- germanium dibromide in Pnma: r2SCAN+rVV10 bulk modulus K 11 GPa
- Hf2AlN MAX phase in P63/mmc: r2SCAN meta-GGA bulk modulus K 166 GPa
- Mn2ZnO3 in C2/m: r2SCAN meta-GGA bulk modulus K 173 GPa
- HfZrSe4 in Pmc21: r2SCAN+rVV10 bulk modulus K 34 GPa
- AlZn2Zr in P4/mmm: DFT (PBEsol) bulk modulus K 112 GPa
- Mn4Y3CaSrNaK2O16 in P-1: r2SCAN meta-GGA bulk modulus K 120 GPa
- Ru2KS2 in I4/mmm: r2SCAN meta-GGA bulk modulus K 70 GPa
- zirconium sesquioxide in P-4m2: r2SCAN meta-GGA bulk modulus K 248 GPa
- CaGe2O5 in P-1: r2SCAN meta-GGA bulk modulus K 136 GPa
- Sr3KSbO6 in R-3c: r2SCAN meta-GGA bulk modulus K 90 GPa
- CuPt4Ba in P-6m2: r2SCAN meta-GGA bulk modulus K 152 GPa
- InPdRh3FeMn2 in Pmn2_1: r2SCAN meta-GGA bulk modulus K 174 GPa